First-principles data

compound; symmetry; system; functional; remark; result
CsAuSe2S; C2/c; (001) surface, 3.5 Å film; PET-OMat-S (machine-learned potential); -; surface energy σ 0.07 J/m^2
HfNb3CN2; C2; point defect Sb_Nb (site 3 of 3), 1 in 15; DFT-HSE06; -; ΔE_sub 4.93 eV
TaFePd14; P4/mmm; point defect In_Pd (site 4 of 5), 1 in 28; DFT-PBEsol; -; ΔE_sub -0.52 eV
LuAgTe2; P-421m; (001) surface, 9.2 Å film; AM05; doubtful: it includes the strain energy of another functional's geometry; surface energy σ 0.31 J/m^2
thortveitite (Sc2Si2O7); C2/m; point defect Cr_Si, 1 in 8; DFT (LDA); doubtful: it includes the strain energy of another functional's geometry; ΔE_sub 3.61 eV
TaMo6; R-3; -; DFT-r2SCAN; -; N(E) within ~0.4 eV of EF 0.511 states/eV per atom
Hf3VFe8; R3m; -; r²SCAN+rVV10; doubtful; "N(E) within ~0.4 eV of EF 0.652 states/eV per atom; degree of spin polarisation around EF -26.98 %; highest spin moment of any atom 2.503 μB"
Ti2GaN; P63/mmc; Al substituting for Ga, 1 in 8; PET-OMAD-S (machine-learned potential); -; ΔE_sub 0.22 eV